DFT results

According to r2SCAN+rVV10, a (001)-oriented surface of NiTi2O5 (nickel titanium oxide) [Cmcm] (film 9.8 angstroms in thickness) has an electron affinity of 3.45 eV.